DFT results

* cubic CsBa3Ge24 (Fm-3m): DFT (r2SCAN) theoretical band gap 0.00 eV
* tetragonal SnF2 (I4mm): optB86b-vdW density 5.17 g/cm³ [experiment: SnF2 (monoclinic, C2/c): density 4.87 g/cm³ (293 K)]